Task: estimate the r2SCAN-D4//ωB97X-D3(BJ) result for NH₂⁻ formation via Hf atom loss upon electron attachment to gas-phase Hf(NH₂) (remark: not checked against measurements; an atom's spin-orbit lowering may be too small).
Answer: thermodynamic threshold (T = 0 K) 3.82 eV

Task: estimate the ωB97M-V//ωB97X-D3(BJ) result for the gas-phase ion-pair formation e⁻ + CF3CH2OH → CF3CHOH⁺ + H⁻ + e⁻ (parent molecule: 2,2,2-trifluoroethanol) (remark: not checked against measurements).
Answer: thermodynamic threshold (T = 0 K) 11.44 eV

Task: estimate the PBE0-D3(BJ)//ωB97X-D3(BJ) result for the gas-phase ion-pair formation e⁻ + Si(OMe)2(OEt) → Si(OMe)2⁺ + OEt⁻ + e⁻ (remark: not checked against measurements).
Answer: thermodynamic threshold (T = 0 K) 9.71 eV

Q: What does ωB97M-V//ωB97X-D3(BJ) give for the gas-phase dissociative electron attachment e⁻ + TaCpCl4 → TaCl4⁻ + Cp (remark: not checked against measurements; a ground state's spin is unsure)?
A: The thermodynamic threshold (T = 0 K) is 0.95 eV.

Task: estimate the PBE0-D3(BJ)//ωB97X-D3(BJ) result for the gas-phase dissociative electron attachment e⁻ + SiMe2(CF3) → SiMe2⁻ + CF3 (remark: not checked against measurements).
Answer: thermodynamic threshold (T = 0 K) 2.19 eV

Q: What does ωB97M-V//ωB97X-D3(BJ) give for the AlCl₂(NH₃)⁺ + Cl + 2e⁻ channel in electron ionization of gaseous AlCl₃(NH₃) (remark: not checked against measurements)?
A: The thermodynamic threshold (T = 0 K) is 11.45 eV.

Task: estimate the ωB97M-V//ωB97X-D3(BJ) result for the gas-phase ion-pair formation e⁻ + Mo(SiMe3)F5 → MoF5⁻ + SiMe3⁺ + e⁻ (remark: not checked against measurements; the neutral has a lower form).
Answer: thermodynamic threshold (T = 0 K) 4.28 eV

Task: estimate the B2GP-PLYP-D3(BJ)//ωB97X-D3(BJ) result for the gas-phase dissociative ionization e⁻ + CuCl(vtms) → Cu(vtms) + Cl⁺ + 2 e⁻ (vtms: vinyltrimethylsilane) (remark: not checked against measurements).
Answer: thermodynamic threshold (T = 0 K) 18.08 eV

Task: estimate the ωB97M-V//ωB97X-D3(BJ) result for the gas-phase dissociative ionization e⁻ + InMe(tBu) → In(tBu) + CH3⁺ + 2 e⁻ (remark: not checked against measurements).
Answer: thermodynamic threshold (T = 0 K) 10.94 eV

Task: estimate the r2SCAN-D4//ωB97X-D3(BJ) result for the gas-phase dissociative electron attachment e⁻ + GaF3(OMe2) → GaF2(OMe2) + F⁻ (remark: not checked against measurements).
Answer: thermodynamic threshold (T = 0 K) 2.21 eV

Task: estimate the B2GP-PLYP-D3(BJ)//ωB97X-D3(BJ) result for the gas-phase dissociative electron attachment e⁻ + ZnMe(NHMe) → ZnMe + NHMe⁻ (remark: not checked against measurements).
Answer: thermodynamic threshold (T = 0 K) 2.88 eV

Q: What does CCSD(T)//ωB97X-D3(BJ) give for the formation of AlBr₃⁻ and neutral AlBr₃ by DEA to gaseous [AlBr₃]2 (remark: not checked against measurements)?
A: The thermodynamic threshold (T = 0 K) is -0.35 eV.